First-principles data

## Sc8PtAu2 (C2/m, monoclinic)
r2SCAN meta-GGA results
mean Bader charge (Sc): 1.31 e
mean Bader charge (Pt): -3.74 e
mean Bader charge (Au): -3.36 e

## KAgTiTe3 (P21/m, monoclinic)
r2SCAN+rVV10 results
mean Bader charge (K): 0.79 e
mean Bader charge (Ag): 0.03 e
mean Bader charge (Ti): 1.54 e
mean Bader charge (Te): -0.79 e

## Ti2VGa (P42/mmc)
r2SCAN meta-GGA results
mean Bader charge (Ti): 0.71 e
mean Bader charge (V): 0.17 e
mean Bader charge (Ga): -1.59 e

## K5AmTaP4 (Cc, monoclinic)
r2SCAN+rVV10 results
mean Bader charge (K): 0.75 e
mean Bader charge (Am): 1.29 e
mean Bader charge (Ta): 1.52 e
mean Bader charge (P): -1.63 e

## Ca3Pd20Si6 (Fm-3m, cubic)
r2SCAN meta-GGA results
mean Bader charge (Ca): 1.41 e
mean Bader charge (Pd): -0.48 e
mean Bader charge (Si): 0.88 e

## SrBiO3 (P21/c, monoclinic)
r2SCAN meta-GGA results
mean Bader charge (Sr): 1.63 e
mean Bader charge (Bi): 2.24 e
mean Bader charge (O): -1.29 e

## Ba3CaGa3 (P63/mmc, hexagonal)
r2SCAN meta-GGA results
mean Bader charge (Ba): 0.98 e
mean Bader charge (Ca): 1.11 e
mean Bader charge (Ga): -1.35 e

## BaLaCuTe3 (Cmcm, orthorhombic)
r2SCAN+rVV10 results
mean Bader charge (Ba): 1.42 e
mean Bader charge (La): 1.72 e
mean Bader charge (Cu): 0.15 e
mean Bader charge (Te): -1.10 e

## TaPd7Pt4 (P-1)
r2SCAN meta-GGA results
mean Bader charge (Ta): 1.78 e
mean Bader charge (Pd): -0.07 e
mean Bader charge (Pt): -0.31 e

## MgIn12Bi6 (R-3m, rhombohedral)
r2SCAN+rVV10 results
mean Bader charge (Mg): 1.50 e
mean Bader charge (In): 0.09 e
mean Bader charge (Bi): -0.43 e

## Ba3Ta6Si4O26 (P-62m, hexagonal)
r2SCAN meta-GGA results
mean Bader charge (Ba): 1.67 e
mean Bader charge (Ta): 3.09 e
mean Bader charge (Si): 3.34 e
mean Bader charge (O): -1.42 e

## Ca2YNi9 (R-3m)
r2SCAN meta-GGA results
mean Bader charge (Ca): 1.25 e
mean Bader charge (Y): 1.72 e
mean Bader charge (Ni): -0.47 e

## La4Bi2Te (I-42d, tetragonal)
r2SCAN+rVV10 results
mean Bader charge (La): 1.24 e
mean Bader charge (Bi): -1.70 e
mean Bader charge (Te): -1.55 e

## Sc4NiRh2Zn (R-3m, rhombohedral)
r2SCAN meta-GGA results
mean Bader charge (Sc): 1.53 e
mean Bader charge (Ni): -1.29 e
mean Bader charge (Rh): -1.98 e
mean Bader charge (Zn): -0.87 e

## ordered Sr0.5Ca0.5CuO2 (I4/mmm, tetragonal)
r2SCAN+U results
mean Bader charge (Sr): 1.57 e
mean Bader charge (Ca): 1.59 e
mean Bader charge (Cu): 1.01 e
mean Bader charge (O): -1.30 e

## K6SrO4 (P63mc, hexagonal)
r2SCAN meta-GGA results
mean Bader charge (K): 0.78 e
mean Bader charge (Sr): 1.44 e
mean Bader charge (O): -1.52 e

## SrPtSb (P63/mmc)
r2SCAN+rVV10 results
mean Bader charge (Sr): 1.45 e
mean Bader charge (Pt): -1.21 e
mean Bader charge (Sb): -0.24 e

## La2HfN2Te2 (I4/mmm, tetragonal)
r2SCAN meta-GGA results
mean Bader charge (La): 1.81 e
mean Bader charge (Hf): 2.24 e
mean Bader charge (N): -1.80 e
mean Bader charge (Te): -1.13 e

## Cs4TlBr5 (I4)
r2SCAN+rVV10 results
mean Bader charge (Cs): 0.83 e
mean Bader charge (Tl): 0.67 e
mean Bader charge (Br): -0.80 e

## TiWRe (Cmcm, orthorhombic)
r2SCAN meta-GGA results
mean Bader charge (Ti): 1.37 e
mean Bader charge (W): -0.10 e
mean Bader charge (Re): -1.27 e

## Ag3AmF8 (C2/m)
r2SCAN meta-GGA results
mean Bader charge (Ag): 1.01 e
mean Bader charge (Am): 2.64 e
mean Bader charge (F): -0.71 e

## C12H19NOZn (P-1)
r2SCAN+rVV10 results
mean Bader charge (N): -1.34 e
mean Bader charge (H): 0.01 e
mean Bader charge (Zn): 1.10 e
mean Bader charge (C): 0.10 e
mean Bader charge (O): -1.23 e

## U3NbSb5 (P63/mcm, hexagonal)
r2SCAN+rVV10 results
mean Bader charge (U): 1.37 e
mean Bader charge (Nb): 0.84 e
mean Bader charge (Sb): -0.99 e

## GaMoO4 (I41md, tetragonal)
r2SCAN+U results
mean Bader charge (Ga): 2.05 e
mean Bader charge (Mo): 2.67 e
mean Bader charge (O): -1.18 e